Calculated properties

vanadium trialuminide (space group I4/mmm), vacancy–O defect pair (Vac_V–O_i), D022 structure
functional: DFT (r2SCAN)
remark: not checked against measurements
defect formation energy relative to the lowest-energy O site at the Al-rich limit where a native defect becomes spontaneous: 0.00 eV
defect formation energy relative to the lowest-energy O site at the V-rich limit where a native defect becomes spontaneous: 0.65 eV
formation energy relative to the most stable O site, at the midpoint of the chemical potential range: 0.00 eV

Cl/Si(100)-(2×1) with Cl-Si-Si-Cl dimers, etch step (*O)2(*SiCl)SiCl + Cl2(g) → (*O)2SiCl2 + *SiCl2 (Cl2 breaking the Si-Si dimer bond; O inserted in two of its back bonds), 1.18 nm² cell
functional: r²SCAN+rVV10
remark: this method missed its lab check on barriers; a lower path may exist
reaction barrier measured from the adsorbed initial state: 0.75 eV
transition state energy ETS referenced to the free reactants: 0.59 eV
reverse barrier: 3.49 eV
ΔE‡_overall (maximum of Ej − Ei with state j after state i): 0.75 eV

Ge on Al's site near the interface of amorphous Al2O3 on amorphous InGaZnO4, 0.5 Å into the amorphous Al2O3 from interface 2, at a site bonded to 4 O
functional: DFT (r2SCAN)
remark: one site in one model; shallow levels aren't counted
only stable charge state within the gap of amorphous InGaZnO4: 1 e

bare rutile TiO2(110), ordered monolayer of the thiol C6H6S (R-SH → RS* + H*, R = phenyl, H* on a surface anion), 2.61 molecules per nm², 1 per cell
functional: r²SCAN+rVV10 on rev-vdW-DF2 geometries
remark: not checked against measurements; sensitive to the slab's thickness
ΔE_rxn per molecule (vs uncoated surface + gas, negative if favourable): -1.25 eV

otherwise adsorbate-free InAs(110) surface, reaction H2(g) + CH3* → H* + CH4(g) (exchange with a surface group; the molecule's H atom bonds to the surface group's C atom, and the rest of the molecule stays on the surface) at a surface In atom, a neighbouring As bears H, 1.57 nm² cell
functional: transition-state theory on r²SCAN+rVV10
remark: not checked against measurements
decadic logarithm of the rate per available site in 1/s, from the gas phase over the barrier, at 1 Torr and 400 °C: -5.6
decadic logarithm of the rate per available site in 1/s, from the gas phase over the barrier, at 1 Torr and 550 °C: -4.0
decadic logarithm of the rate per available site in 1/s, from the gas phase over the barrier, at 1 Torr and 700 °C: -2.9

Ge(001)-(2×1):H, reaction GeH4(g) + H* → GeH3* + H2(g) (exchange with a surface group; the molecule's Ge atom gives one of its own H atoms to the leaving group, and takes the surface's) at a surface Sn atom next to Ge, 2.56 nm² cell
functional: rev-vdW-DF2//r²SCAN+rVV10
remark: not checked against measurements; the path's product lies well above the lowest
ΔE‡_rev (adsorbed products): 1.43 eV

oxygen vacancy (V_O) in amorphous indium gallium tin oxide with In:Ga:Sn = 1:1:1, mean over sites
functional: r²SCAN + transition-state theory
remark: a learned potential made the glass; not checked against measurements
lg(k/s⁻¹) of lowest-barrier vacancy hopping at 100 °C in charge state +2: 2.9
lg(k/s⁻¹) of lowest-barrier vacancy hopping at 250 °C in charge state +2: 5.8
lg(k/s⁻¹) of lowest-barrier vacancy hopping at 400 °C in charge state +2: 7.4

α-quartz germanium(IV) oxide (space group P3121), H–H defect pair (H_i–H_i), charge 0, C2 symmetry, local vibrational mode: the 2nd highest of 5, a rattling of H2 mixed with its rotation, which is far from harmonic, in a phonon gap
functional: DFT (r2SCAN)
mode kinetic energy fraction on the second of the defect's two H atoms: 0.76
fraction of the mode's kinetic energy on one of the two H atoms of the defect: 0.12
vibration angle from the c-axis for the other defect H atom: 85 deg

α-cristobalite SiO2 (101) with silanol number αOH = 4.9 nm⁻² (single silanols), C atom (in C12H14Hf; bonded to 3 C and Hf; one of 2 alike) of the adsorbed product of the step O-Hf(MeCp)2(OMe)* + H → O-Hf(MeCp)2* + MeOH (earlier: Hf(MeCp)2Me(OMe) binds at O-H and loses Me as CH4), coverage 0.61 per nm²
functional: PBEsol ΔSCF on r²SCAN+rVV10 geometries
remark: not checked against measurements; the product may have lower forms
core-level C 1s binding-energy shift (relative to C bonded to 3 C and Hf in gaseous Hf(MeCp)2Me(OMe)): -0.01 eV

Y-substituted cubic SrTiO3 (Pm-3m) ([Y] = 2.1×10²¹ cm⁻³, 12.5% of Sr sites), periodic array of neutral dopants, at the undoped r2SCAN lattice, no spin-orbit coupling
functional: TASK on r²SCAN geometries
remark: not checked against measurements; forms that distort the whole host were lower
height of the Fermi level above the conduction band bottom: 0.212 eV

tin cluster (n = 4) on a bare GaAs(110) substrate, lowest flat-lying form
functional: r²SCAN+rVV10
remark: the flat form isn't level
closest Sn···Sn contact within the cluster: 2.78 Å
nearest-neighbour distance to surface As: 2.77 Å
qB(cluster): 0.89 e
Σm_Hirshfeld over the cluster atoms (spin only): 0.0 μB
E_adh (vs. isolated cluster at its as-adsorbed geometry, positive if bound): 5.91 eV

amorphous In-Ga-Zn oxide (In:Ga:Zn = 4:1:1), O atom (bonded to 3 In; 2.42 Å from the defect) at an O vacancy (charge 0; the missing O was bonded to 4 In; nearest metals In at 1.8 Å, In at 2.0 Å, In at 2.4 Å, In at 2.7 Å and In at 3.6 Å)
functional: DFT (r2SCAN)
remark: such values missed their lab check; a learned potential made the glass; it may ionize in a larger cell
¹⁷O NMR quadrupolar coupling parameter C_Q: 5.61 MHz
ηQ: 0.28

hydroxylated (-111) surface of monoclinic HfO2 with 2.3 terminal OH/nm² and 2.3 bridging OH/nm², band of the skeletal bend at N bonded to two C, Hf and Si (mixed with the skeletal bend at Si bonded to two C, N and O; Hf-O stretch of O bonded to Hf and Si; one mode per cell) at the reacting site after the step O-H* + SiMe2(NMe2)2 → O-SiMe2(NMe2)* + HNMe2, 1.3 nm² cell
functional: rev-vdW-DF2
remark: such values missed their lab check in r2SCAN+rVV10; the product may have lower forms
harmonic wavenumber: 450 cm-1

cubic yttrium sesquioxide, Hf–Al defect pair (HfY–AlY), in its lowest form at each charge
functional: DFT (r2SCAN)
remark: the supercell may bias an open shell's anisotropy; unreliable, as a carrier is only weakly bound; not checked against measurements
min. slope of formation energy vs. (001) biaxial tensile strain across orientational variants of the defect, charge 0: 119 meV/%
max. slope of formation energy vs. (001) biaxial tensile strain across orientational variants of the defect, charge 0: 147 meV/%
lowest slope of formation energy vs. tensile strain among defect orientations, uniaxial stress along [110], charge 0: -15 meV/%
strain sensitivity of the defect formation energy under [110] uniaxial tensile stress, signed maximum over orientations (q = 0): 111 meV/%

aqueous cleavage of the Si-C bond of SiF3-C≡CH (a cluster model of a low-k film, as made or after a plasma) by OH⁻, 3 further explicit waters, etchant at 1 mol/L, associative path
functional: ωB97M-V/SMD//B3LYP-D4
remark: this method missed its lab check; the change with temperature is unreliable
activation free energy at 80 °C (largest rise from the reactants or any earlier minimum): 84.7 kJ mol⁻¹
log10 of the Eyring rate constant per bond (s⁻¹) at 80 °C and 1 M etchant: 0.3

amorphous gallium-zinc oxide (1:2 Ga:Zn), Zn atom (bonded to 4 O; 2.57 Å from the defect) at interstitial H (charge -1; as a hydroxyl; nearest metals Zn at 2.3 Å, Zn at 2.4 Å, Zn at 2.6 Å, Zn at 2.7 Å and Ga at 3.0 Å)
functional: LAK on r²SCAN geometries
remark: such values missed their lab check; a learned potential made the glass; metals trap two of the electrons, and in HSE06 such forms are almost never as stable as charge +1; includes a lasting rearrangement of the glass; the sign means little, as η is near 1
zinc-67 quadrupolar coupling C_Q: 30.4 MHz

K_i in amorphous Ru46W28N26, relaxed from the largest voids, mean over sites
functional: PBEsol on r²SCAN geometries
remark: not checked against measurements; a learned potential made the glass
solution energy relative to bulk K: 1.44 eV

Sc (space group P63/mmc), cleavage on the (10-11) plane, cut between atomic planes 2.10 Å apart
functional: DFT (r2SCAN)
remark: a lower, probably false magnetic state was set aside
dangling-bond density of the as-cut surface: 35.4 per nm²
longitudinal elastic constant normal to the plane: 90 GPa

formation of [Te(PO4)(OH)5]²⁻(aq) and H⁺(aq) from [Te(HPO4)(OH)5]⁻(aq), ligand, in any protonation state: phosphate
functional: r²SCAN-D4/SMD//B3LYP-D4 with 12 explicit outer waters
remark: the same calculation in ωB97M-V/SMD missed its lab check; the method's mean absolute error on like measurements is 2.6 log units
pKa (25 °C): 1.1

amorphous indium-zinc oxide (1:5 In:Zn), O atom (bonded to 2 In and 2 Zn; 3.80 Å from the defect) at interstitial H (charge -1; as a hydroxyl; nearest metals Zn at 2.4 Å, Zn at 2.4 Å, Zn at 2.7 Å, Zn at 2.7 Å and Zn at 3.0 Å)
functional: HSE06 on r²SCAN geometries
remark: such values missed their lab check; a learned potential made the glass; it may ionize in a larger cell; metals trap two of the electrons, and in HSE06 such forms are almost never as stable as charge +1; includes a lasting rearrangement of the glass
¹⁷O NMR quadrupolar coupling parameter C_Q: -2.59 MHz

gaseous Si(OMe)3(dmae), name: (2-dimethylaminoethoxy)trimethoxysilane
functional: binary-encounter-Bethe (BEB) theory on G0W0 levels//ωB97X-D3(BJ)
remark: this method missed its lab check
maximum total EI cross section: 33.1 Å²

gas-phase protolysis WH2Cp2 + HBr → WH2CpBr + CpH
functional: PW6B95-D3(BJ)//ωB97X-D3(BJ)
remark: the same calculation in ωB97M-V missed its lab check on transition metals' reaction enthalpies
enthalpy change from reactants to products at 298 K: 123.7 kJ mol⁻¹

the reaction Ir(C2H4)2(Cp)* → Ir(C2H4)2* + (Cp)* on Ir(111) precovered with 5.6 NH per nm², 1.61 nm² cell
functional: harmonic transition-state theory on rev-vdW-DF2
remark: this method missed its lab check on clean surfaces' barriers; the layer rearranges into a lower form than its reference; counts from the reactant's rearranged layer; the search may have missed a lower arrangement of the layer; a lower path, on which other bonds change too, may exist; the saddle is mainly another motion than the bond's breaking; may be too fast, as any rise to the separated fragments isn't counted
log10 of the forward rate coefficient in s⁻¹ at 200 °C: -6.6
log10 of the forward rate coefficient in s⁻¹ at 300 °C: -3.3
log10 of the forward rate coefficient in s⁻¹ at 400 °C: -1.0

amorphous gallium-zinc oxide (5:1 Ga:Zn), O atom (bonded to 2 Ga and 1 Zn; 2.54 Å from the defect) at interstitial H (charge -1; as a hydroxyl; nearest metals Ga at 2.5 Å, Zn at 2.5 Å, Ga at 2.6 Å, Ga at 2.7 Å and Ga at 2.9 Å)
functional: DFT (r2SCAN)
remark: such values missed their lab check; a learned potential made the glass; metals trap two of the electrons
¹⁷O NMR quadrupolar coupling parameter C_Q: 5.09 MHz
ηQ: 0.43